Crystal	Case	Functional	Remark	Result	experimental value
TbAs (100) (Fm-3m)/BN (100) (F-43m) interface	-	r2SCAN+rVV10	this method failed a lab check: work of separation	work per unit area to separate the interface into two free surfaces 1.11 J/m^2	-
Ir (001) in contact with GaN (11−20) (wurtzite type)	-	r2SCAN+rVV10 with HSE06 band edges	-	n-type barrier height 1.41 eV	Ir on GaN: Schottky barrier for electrons 1.13 eV
Pnma NiGe(001) on F-43m CdTe(100)	-	r2SCAN+rVV10	-	shortest nearest-neighbour distance across the interface 2.46 angstrom; interface dipole -1.02 eV	-
Ti (0001) in contact with Ta2C (01−12) (anti-CdI2 type)	-	r2SCAN+rVV10	-	film–substrate separation 1.78 angstrom	-
Mg substituting for Ga at the Pt(110)/β-Ga2O3(100) interface	1.89 x 10^14 cm^-2	HSE06	a lone dopant may differ; an idealized interface; the same calculation in r2SCAN failed its lab check on Si and Ge	ΔE(X_Ga, 4th atomic layer of β-Ga2O3) vs. main interface site 0.89 eV; substitutional site energy on the Ga site in the first atomic layer of β-Ga2O3, relative to the main interface site 0.00 eV	-
ScNi2 (110) (Fd-3m) deposited on LaAlO3 (110) (Pm-3m)	-	r2SCAN+rVV10 with HSE06 band edges	this method failed a lab check: a barrier's change between two metals on one substrate	n-type barrier height 0.86 eV; p-type barrier height 4.01 eV	-
Ge(001)/NiGe(001) heterointerface with Ga atoms occupying Ge sites	1.03 x 10^14 cm^-2	HSE06	the Fermi level reaches a band edge; an idealized interface; the same calculation in r2SCAN failed its lab check	barrier height for electrons (Φ_B,n) 0.70 eV; φ_B,p 0.04 eV	-
Fddd TiSi2(001) on Ibam SiS2(100)	-	r2SCAN+rVV10	-	shortest nearest-neighbour distance across the interface 2.51 angstrom; interface dipole -0.50 eV	-
P-3m1 CaI2(0001) on P-4m2 InGaP2(100) [zincblende (110)]	-	r2SCAN+rVV10 with HSE06 band edges	-	hole barrier from the film into the substrate -1.81 eV; electron barrier from the substrate into the film 0.69 eV	-
1L α-In2Se3 (tetrahedral In down) on an Ir (111) electrode	-	r2SCAN+rVV10	-	W_ad (unrelaxed) 0.966 J/m^2; vertical separation d_z at the interface 2.393 angstrom; WF of the contact 5.636 eV; ΔE_vac on adding the sheet 0.328 eV	-
ZrZn2 on AlN (000-1)	-	r2SCAN with HSE06 band edges	this method failed its lab check	n-type barrier height 3.00 eV; p-type barrier height 2.61 eV	-
Na(110) on HfO2(100) (polar orthorhombic hafnia structure)	-	r2SCAN+rVV10	this method failed a lab check: a work of adhesion's change between two substrates	reversible work per unit area to separate the interface into two free surfaces 0.88 J/m^2; work of adhesion (limited to the metal's work of cohesion) 0.53 J/m^2; equilibrium contact angle 0 deg	-
P-3m1 SnSe2(0001) on R3m InSe(0001)	-	r2SCAN+rVV10 with HSE06 band edges	-	hole barrier from the film into the substrate -0.82 eV; electron barrier from the substrate into the film -0.68 eV	-
As_Si substitutional impurity at the Sc3Si5(11-20)∥Si(001) interface	1.12 x 10^14 cm^-2	r²SCAN	an idealized interface; this method failed its lab check	energy on the substitutional site in the interior of Si relative to the main interface site 1.21 eV; E(Si site, 7th Si atomic layer) − E(main interface site) 1.20 eV; energy at the substitutional site in the third Si atomic layer relative to the main interface site 0.89 eV; energy difference ΔE for Si-site substitution in the first Si atomic layer, measured from the main interface site 0.21 eV; energy on the Si site in the first atomic layer of Sc3Si5 relative to the main interface site 0.10 eV; energy relative to the main interface site (Si site, third atomic layer of Sc3Si5) 0.00 eV	-
P212121 BeO2H2(001) on F-43m InAs(110)	-	r2SCAN+rVV10 with HSE06 band edges	-	hole barrier from the film into the substrate -4.57 eV; electron barrier from the substrate into the film 2.74 eV	-
ZnTe/In0.125Al0.125Ga0.75Sb heterojunction grown on Al0.75Ga0.25Sb(110)	-	HSE06 + spin-orbit coupling	-	hole barrier from the first layer into the second layer -0.744 eV; computed band gap of the first layer 1.871 eV; computed band gap of the second layer 0.609 eV	-
LaSi on AlGaAs2 (001)	-	r2SCAN with HSE06 band edges	this method failed a lab check: a barrier's change between two contacts on one III–V crystal; this method failed a lab check: a barrier's change between two nitrides or other such compounds on Si or Ge	n-type barrier height 0.50 eV; p-type barrier height 1.23 eV	-
Pd on BP (001)	-	r2SCAN with HSE06 band edges	this method failed a lab check: a barrier's change between two contacts on one III–V crystal; this method failed a lab check: a barrier's change between two nitrides or other such compounds on Si or Ge	n-type barrier height 1.50 eV; p-type barrier height 0.44 eV	-
InAs (110) (F-43m)/CuGaSe2 (101) (I-42d) interface	-	r2SCAN+rVV10	-	work per unit area to separate the interface into two free surfaces 0.70 J/m^2; shortest nearest-neighbour distance across the interface 2.29 angstrom; interface dipole -0.17 eV	-
Si (110) (Fd-3m)/CuCl (110) (F-43m) interface	-	HSE06	this method missed its lab check	hole barrier from the film into the substrate 0.66 eV; electron barrier from the substrate into the film -0.57 eV	-
RuTe2 (100) (Pa-3)/SrTe (100) (Fm-3m) interface	-	r2SCAN+rVV10 with HSE06 band edges	-	hole barrier from the film into the substrate 0.05 eV; electron barrier from the substrate into the film -1.44 eV	-
Ge–a-Mg0.7Ta0.3O1.45 interface	-	dielectric-dependent PBE0	a learned potential made the glass; this method failed its lab check	computed E_g (insulator) 6.243 eV	-
TiC (100) (Fm-3m)/Ag2BaGeS4 (001) (I-42m) interface	-	r2SCAN+rVV10	-	shortest nearest-neighbour distance across the interface 2.29 angstrom; interface dipole -0.19 eV	-
SnSe (010) (Cmcm)/RuSb2 (101) (Pnnm) interface	-	r2SCAN+rVV10 with HSE06 band edges	-	hole barrier from the film into the substrate -0.30 eV; electron barrier from the substrate into the film -0.33 eV	-